First-principles data

Formula & Symmetry & Case & Theory & Density of states within about 0.2 eV of the Fermi energy [states/eV per atom] \\
\hline
HfTeSe & C2/m & at 2 GPa & HSE06+D3(BJ) & 0.067 \\